{"formula": "Ta6Zn7", "sg": "R-3m", "xc": "r2SCAN with the coupling to phonons", "linear specific heat coefficient at the r2SCAN level [mJ/(mol K²)]": 11.79}
{"formula": "Sc2Ni12P7", "sg": "P-6", "xc": "r2SCAN with the coupling to phonons", "linear specific heat coefficient at the r2SCAN level [mJ/(mol K²)]": 35.03}
{"formula": "Ho5BeS4", "sg": "I4/m", "xc": "r2SCAN with the coupling to phonons", "linear specific heat coefficient at the r2SCAN level [mJ/(mol K²)]": 7.99}
{"formula": "PaAs2", "sg": "P4/nmm", "xc": "r2SCAN with the coupling to phonons", "linear specific heat coefficient at the r2SCAN level [mJ/(mol K²)]": 5.21}